| Crystal | Symmetry | System | Functional | Remark | Result |
|---|---|---|---|---|---|
| CuAuS$_{2}$F$_{2}$ | P2/m | 1 + 1 superlattice | r²SCAN+D3(BJ) | doubtful | lattice constant a 5.197 Å |
| Pd$_{2}$AlSn | P2$_{1}$/c | 2 + 2 superlattice | DFT (PBEsol) | - | formation energy -0.67 eV/atom |
| ErPdAsP | P4/nmm | - | hybrid DFT (HSE06) | - | density of states within about 0.4 eV of the Fermi level 0.457 states/eV per atom; spin polarisation near the Fermi level 11.65 %; largest spin moment on one atom 2.952 μB |
| MnNi2Pd2Cu3 | P4/mmm | 2 + 2 superlattice | PET-OMat-S (machine-learned potential) | not the ground state | bulk modulus 142 GPa |